## TaWN2 (tantalum tungsten nitride) (space group P3m1, trigonal), Se_N (next to 4 W), with 6.25% selenium
r2SCAN+SOC results
remark: doubtful: the cells may differ in a second way, such as a distortion that only some of them made, so their differences needn't come from the stated change
mean density of states in a window of roughly ±0.4 eV centred on EF: 0.373 states/eV per atom

## Au3Cu intermetallic (space group Pm-3m, cubic), Al_Cu, 1 out of 8
r²SCAN results
mean density of states in a window of roughly ±0.4 eV centred on EF: 0.291 states/eV per atom

## BaPdAgSb2 (barium palladium silver antimonide) (space group Cmme, orthorhombic), Sn_Sb (4-fold site), 1 out of 12
HSE06 results
mean density of states in a window of roughly ±0.4 eV centred on EF: 0.316 states/eV per atom

## ScCu6Si2 (scandium copper silicide) (space group P4/mmm, tetragonal), Lu_Sc, 1 out of 4
HSE06 results
mean density of states in a window of roughly ±0.4 eV centred on EF: 0.269 states/eV per atom

## Rh3Cu4 (space group I4/mmm)
SG4 results
mean density of states in a window of roughly ±0.4 eV centred on EF: 1.011 states/eV per atom

## Mg3ZrIr4 intermetallic (space group P4/mmm, tetragonal), Pt_Ir, 1 out of 16
HSEsol results
mean density of states in a window of roughly ±0.4 eV centred on EF: 0.254 states/eV per atom

## CoPtGeSi (space group Pmc2_1, orthorhombic), Ni_Co, 1 out of 8
optPBE-vdW results
mean density of states in a window of roughly ±0.4 eV centred on EF: 0.287 states/eV per atom

## Sc6AsP2Sb3 (space group C2/m, monoclinic)
PBEsol results
mean density of states in a window of roughly ±0.4 eV centred on EF: 0.277 states/eV per atom

## Ba2Pt3CuGe4 (barium platinum copper germanide) (space group C222, orthorhombic), Al_Pt (4-fold site), 1 out of 9
HISS results
mean density of states in a window of roughly ±0.4 eV centred on EF: 0.355 states/eV per atom

## MoPt5Cu4 (space group P4/mmm)
r2SCAN+SOC results
mean density of states in a window of roughly ±0.4 eV centred on EF: 0.767 states/eV per atom

## BaLa2Zn3 (space group P4/mmm), neutral Zn-on-La antisite, 24-atom cell
BEEF-vdW results
mean density of states in a window of roughly ±0.4 eV centred on EF: 0.969 states/eV per atom

## Sc5Sn2Sb (scandium tin antimonide) (space group I4/mcm, tetragonal), V_Sc⁰ (11-fold site), supercell size: 32 atoms
PBEsol results
remark: doubtful: the average over energy may be far from the value at the Fermi level itself, and can even change the other way
mean density of states in a window of roughly ±0.4 eV centred on EF: 1.103 states/eV per atom